Calculated properties

Formula & Space group & Method & Electron DOS effective mass [mₑ] & CB effective density of states at 300 K [cm⁻³] & Splitting between the lowest CB and the next like-spin CB [eV] & Effective mass of a hole (m*_h) [mₑ] & Valence-band density-of-states effective mass [mₑ] & Hole effective density of states (Nv) at 300 K [cm⁻³] \\
\hline
monoclinic MoCsF4 & P2_1/c, #14 & r2SCAN+U & 2.5 & 9.8e+19 & 0.60 & 43 & 30 & 4.1e+21 \\